{"compound": "rhombohedral Au4SrK2", "space_group": "No. 166", "method": "r²SCAN+rVV10", "bulk modulus [GPa]": 15}